compound  space group  case  method  remark  lowest optical phonon frequency at Γ (imaginary shown as negative) [cm-1]
hcp Zn  P63/mmc  +2% uniaxial deformation along [0001], cell otherwise fixed  PET-OMat-S (machine-learned potential)  doubtful: it relaxed to a cell whose proportions differ from the given one's by over 8%  54.49
Zn2SeTe  P3m1  -1% biaxial strain in the (11-20) plane  DFT-PBEsol  -  41.87
InBAsSb  R3m  -  DFT (LDA)  -  53.79
NiPt3Ge2Si2  Pm  -  MACE-MPA-0 (machine-learned potential)  -  49.51
Th3Al2  P4/mbm  (001) plane strained biaxially by -1.5%  PET-MAD-S 1.6 (machine-learned potential)  -  47.84
IrCu3  Cmmm  -  MACE-MPA-0 (machine-learned potential)  -  76.88
MgGeNSb  P3m1  -  DFT-PBE  -  106.2
PtCoAl2  Fm-3m  -  DFT-PBEsol  -  165.4